Computed values

Task: estimate the r2SCAN+rVV10 result for Hf dopant on the Al sublattice at the (10-10)-plane 180° domain wall in wurtzite AlN (the zigzag inversion boundary IDB*, at +4% biaxial strain across the polar axis, charge +1, one defect per 94 Å² of wall, wall moving held flat) (remark: not checked against measurements; uncorrected for its images' field, which can attract the wall).
Answer: barrier for the wall to step through the defect (easier direction) 1.748 eV, barrier for the wall to step through the defect (harder direction) 1.828 eV, highest overall climb for the wall to pass the defect (easier direction) 2.121 eV and highest overall climb for the wall to pass the defect (harder direction) 2.154 eV

Q: What does harmonic transition-state theory on RPBE//rev-vdW-DF2 give for the bond scission of adsorbed HCOOH that gives HCOO* and H* on copper (111)?
A: The log10 of the backward rate constant in s⁻¹ (300 °C, per site at unit coverages) is 6.5 and the log10 of the reaction probability per collision from the gas (300 °C) is -9.2.

Q: What does ωB97M-V//ωB97X-D3(BJ) give for the gas-phase release of a singly charged chlorine cation from WO2Cl2⁺ to form WO2Cl (remark: not checked against measurements)?
A: The dissociation energy at 0 K is 6.05 eV.

Q: What does B3LYP-D4/C-PCM with no outer waters give for aqueous-phase [Zn(C2H2N3)(H2O)5]+ (octahedral, singlet, ligand bound by 1 ring N; ligand, in any protonation state: 1,2,3-triazole)?
A: The bond length from Zn to the ligand's ring N is 2.046 Å, the shortest bond length from Zn to water is 2.106 Å and the longest bond length from Zn to water is 2.185 Å.